{"compound": "Ca24PdSn3O32", "space_group": "Amm2", "method": "r2SCANh", "calculated Eg^SOC [eV]": 2.15, "mass density [g/cm3]": 3.78, "decomposition energy ΔEd (compound minus competing phases) [meV/atom]": 59}
{"compound": "LiBaMgGaSiN4", "space_group": "I-4", "method": "r2SCAN+rVV10", "modulus of rigidity [GPa]": 79, "Young's modulus (Y) [GPa]": 196}
{"compound": "Ta2Re5GeB2", "space_group": "P4/mbm", "method": "r²SCAN", "volume [Å³ per atom]": 13.3}
{"compound": "CsAlTe2", "space_group": "C2/c", "method": "r2SCAN+rVV10", "volume [Å³ per atom]": 39.1}
{"compound": "Mg15Be3Al2", "space_group": "P-6m2", "method": "r²SCAN", "volume [Å³ per atom]": 19.8}
{"compound": "SrZnO2", "space_group": "Pnma", "method": "HSE", "HSE06 Fermi surface complexity factor for electrons": 1, "me* (HSE06, lightest direction) [mₑ]": 0.32, "effective mass m* of electrons along the axis of largest mass from the HSE06 hybrid functional [mₑ]": 0.39, "HSE06 minimum direct CB1–CB2 splitting near the CBM [eV]": 1.37, "assured Fermi surface complexity factor for electrons from HSE06": 1, "assured DOS mass md* for electrons from HSE06 [mₑ]": 0.35}
{"compound": "Cu2CdSiTe4", "space_group": "Pmn21", "method": "r²SCAN", "modulus of rigidity [GPa]": 24, "Young's modulus (Y) [GPa]": 62}
{"compound": "CsHf2N3", "space_group": "I4/mmm", "method": "HSE", "calculated Eg [eV]": 2.00}